Calculated properties

At the r2SCAN level, Zr5Si3 in I4/mcm shows a ρ$_{calc}$ of 5.90 g/cc, a cohesive energy per atom of 6.13 eV/atom and a N(E$_{F}$) of 0.491 per eV per atom. In experiments on Zr5Si3 (Mn5Si3 type, P63/mcm), the density is 6 g/cm³.

According to r2SCAN, Sc$_{17}$SnSe$_{18}$S$_{18}$ in No. 1 has a ρ$_{calc}$ of 4.08 g/cc, an energy above the lowest-energy combination of other phases of 86 meV/atom and a cohesive energy per atom of 4.77 eV/atom.

According to HSE06, CuZn$_{4}$AlS$_{6}$ in No. 21 has a computed E$_{g}$^dir of 2.93 eV, a ρ$_{calc}$ of 3.86 g/cc and an energy above the lowest-energy combination of other phases of 3 meV/atom.

At the HSE06 level, CsNb$_{3}$O$_{8}$ in No. 59 shows a computed electronic band gap of 4.15 eV.

At the HSE06 level, δ-Y$_{2}$Si$_{2}$O$_{7}$ in No. 62 shows a computed electronic band gap of 7.04 eV.

At the r²SCAN+rVV10 level, ScSbO$_{4}$ in No. 13 shows a ρ$_{calc}$ of 5.52 g/cc and a cohesive energy per atom of 5.69 eV/atom.

At the a search for surface states (r²SCAN) level, Ba2As2O7 in Pnma shows a computed extension of empty surface states into the gap from the conduction band edge of 0.00 eV, a computed energy by which filled surface states extend into the bandgap of 0.00 eV and a computed part of the energy gap E$_{g}$ taken up by surface states of 0.00 eV.

At the HSE06 level, Cu2BeSnSe4 in I-4 shows a computed E$_{g}$^dir of 1.30 eV, a ρ$_{calc}$ of 5.45 g/cc and an energy above the lowest-energy combination of other phases of -3 meV/atom.

At the r2SCAN level, IrSn2 in Fm-3m shows a compression modulus of 130 GPa.

At the HSE06 level, wurtzite BeSe shows a p-type Fermi surface complexity factor calculated with the HSE06 hybrid functional of 0.9, a m$_{h}$* in the lightest direction (HSE06) of 0.51 m_e, a largest principal hole effective mass (HSE06) of 1.06 m_e, a min[E$_{VB1}$(k) − E$_{VB2}$(k)] for the top two valence bands near the VBM (HSE06) of 0.08 eV, an assured N$_{v}$*K* for holes (HSE06) of 0.9 and an assured valence-band density of states effective mass at the HSE06 level of 0.57 m_e.

According to HSE06, HgBeTe2 in I-42d, No. 122 has a computed E$_{g}$^dir of 1.90 eV and a computed E$_{g}$^SOC of 1.59 eV.

At the r²SCAN+U level, La$_{16}$Ni$_{7}$CrO$_{24}$F$_{16}$ in No. 2 shows a volume of 13.5 A^3/atom.